DFT results

| crystal | space group | system | theory | result |
|---|---|---|---|---|
| Al4PAs2Sb | P-42m | +1.2% uniaxial strain along [110] | PBEsol | volume 24 Å3/atom |
| Cu1 Ir1 Mg4 | No. 97 | at 5 GPa | PBEsol | theoretical band gap 0.0 eV |